Simulation summary

Within B2GP-PLYP-D3(BJ)//ωB97X-D3(BJ), gaseous Co(NH2)2 (name: diamidocobalt) (remark: not checked against measurements) is found to have an ionisation energy (vertical) of 8.46 eV and an adiabatic IP of 7.76 eV.